## In2AlBSb4 (Pmm2, No. 25), substitutional Be impurity at the B site (Be_B), 1 of 4 replaced
r²SCAN results
cell parameter a: 4.309 Å
b-axis length: 8.662 Å
cell parameter along the c axis: 6.254 Å
⟨d⟩ from the doped site to its 4 NNs: 2.536 Å
ΔV_atom/V_atom: 0.722 %

## Pt3TeSSe4 (P3m1, No. 156), substitutional Bi impurity at the Se site (Bi_Se) (site 4 of 4), 1 of 16 replaced
r2SCAN+D3(BJ) results
cell parameter a: 3.780 Å
cell parameter along the c axis: 15.37 Å
⟨d⟩ from the doped site to its 3 NNs: 2.738 Å
ΔV_atom/V_atom: -0.148 %

## Co3C2Se2O10 (C2/m, No. 12), substitutional Ni impurity at the Co site (Ni_Co) (site 1 of 2), 1 of 6 replaced
r²SCAN results
cell parameter a: 9.165 Å
b-axis length: 6.466 Å
cell parameter along the c axis: 7.737 Å
⟨d⟩ from the doped site to its 6 NNs: 2.083 Å
ΔV_atom/V_atom: -0.539 %

## AuCu2 (P6_3/mmc, No. 194), substitutional Ag impurity at the Au site (Ag_Au), dopant: Ag, 8.33%
r²SCAN results
cell parameter a: 4.883 Å
cell parameter along the c axis: 7.808 Å
⟨d⟩ from the doped site to its 16 NNs: 2.869 Å
ΔV_atom/V_atom: 0.026 %

## TiSbTe (Immm, No. 71)
r²SCAN results
cell parameter a: 3.767 Å
b-axis length: 5.688 Å
cell parameter along the c axis: 13.06 Å
density ρ: 7.054 g/cm^3
mean distance to the closest neighbouring atom: 2.823 Å
shortest interatomic distance d_min: 2.811 Å

## ordered Sn0.375Si0.125Ge0.5 (Amm2, No. 38)
r²SCAN results
cell parameter a: 4.230 Å
b-axis length: 8.464 Å
cell parameter along the c axis: 12.03 Å

## TaNbCo (Fmmm, No. 69), substitutional Zn impurity at the Co site (Zn_Co), 1 of 12 replaced
r²SCAN results
cell parameter a: 4.968 Å
b-axis length: 8.549 Å
cell parameter along the c axis: 8.743 Å
⟨d⟩ from the doped site to its 10 NNs: 2.638 Å
ΔV_atom/V_atom: 0.782 %

## Sr3NiIrO6 (R-3c, No. 167), substitutional In impurity at the Ni site (In_Ni), 1 of 4 replaced
r²SCAN results
cell parameter a: 9.574 Å
cell parameter along the c axis: 11.30 Å
⟨d⟩ from the doped site to its 6 NNs: 2.211 Å
ΔV_atom/V_atom: 1.356 %

## Mg2ZnWO6 (R3, No. 146), substitutional Ca impurity at the Mg site (Ca_Mg) (site 2 of 2), 1 of 8 replaced
r²SCAN results
cell parameter a: 5.215 Å
cell parameter along the c axis: 13.96 Å
⟨d⟩ from the doped site to its 6 NNs: 2.262 Å
ΔV_atom/V_atom: 3.024 %

## Ag4Ga3 (Cm, No. 8)
r²SCAN results
cell parameter a: 5.116 Å
b-axis length: 2.975 Å
cell parameter along the c axis: 15.80 Å
density ρ: 8.898 g/cm^3
mean distance to the closest neighbouring atom: 2.796 Å
Ga–neighbour distance averaged over the 12 closest atoms: 2.878 Å

## Ti3C2As (P63/mmc)
r²SCAN results
cell parameter a: 3.158 Å
cell parameter along the c axis: 16.93 Å

## Cu3Au-type CrPt3, substitutional Ru impurity at the Pt site (Ru_Pt), 1 of 24 replaced
GGA-PBEsol results
remark: doubtful
cell parameter a: 3.856 Å
⟨d⟩ from the doped site to its 12 NNs: 2.694 Å
ΔV_atom/V_atom: -0.461 %

## Ni2GeO4 (Fd-3m), Cu substituting for Ge, 1 in 8
r²SCAN results
remark: doubtful
cell parameter a: 8.211 Å
⟨d⟩ from the doped site to its 4 NNs: 1.901 Å
ΔV_atom/V_atom: -0.398 %

## Ni3Ge (Pmmn, No. 59)
r²SCAN results
cell parameter a: 4.065 Å
b-axis length: 5.072 Å
cell parameter along the c axis: 4.278 Å
density ρ: 9.366 g/cm^3
mean distance to the closest neighbouring atom: 2.465 Å
shortest interatomic distance d_min: 2.464 Å

## SrCu2O2 (I4_1/amd, No. 141), substitutional Pt impurity at the Cu site (Pt_Cu), 1 of 12 replaced
r²SCAN results
cell parameter a: 5.484 Å
cell parameter along the c axis: 9.782 Å
⟨d⟩ from the doped site to its 2 NNs: 2.051 Å
ΔV_atom/V_atom: 0.775 %

## TaNb2N3 (P-3m1, No. 164), substitutional O impurity at the N site (O_N) (site 4 of 4), 1 of 24 replaced
r²SCAN results
cell parameter a: 2.961 Å
cell parameter along the c axis: 16.84 Å
⟨d⟩ from the doped site to its 6 NNs: 2.242 Å
ΔV_atom/V_atom: 0.170 %